DFT results

formula; symmetry; system; theory; remark; DOS within ~0.2 eV of EF [states/eV per atom]
monoclinic HfTiS2Se2; P2/m, No. 10; two-dimensional crystal, number of layers: 1; PBE+D3(BJ); doubtful; 0.109